Simulation summary

We ran transition-state theory on optB88-vdW//r2SCAN+rVV10 (no better than guessing on published processes) on the initial uptake of trimethylaluminium after the inhibitor acetic acid (100 Pa; a layer with a one-molecule gap in each cell wherever it stays) on bare Cu(111) versus amorphous Al2O3 with 7.2 OH per nm² (precursor at 10 Pa) (remark: r2SCAN+rVV10 missed its lab check on sticking probabilities; first steps on ideal surfaces, not a film's selectivity; one patch of a glass that a learned potential made; the slab has a lower form; this approach missed its lab check on selectivity; uptake on Al2O3 is rough; uptake on Cu(111) is rough) and found that its log10(R_Cu(111)/R_Al2O3) for uptake at 150 °C is -0.6, its log10(R_Cu(111)/R_Al2O3) for uptake at 250 °C is -0.2 and its log10(R_Cu(111)/R_Al2O3) for uptake at 350 °C is 0.1.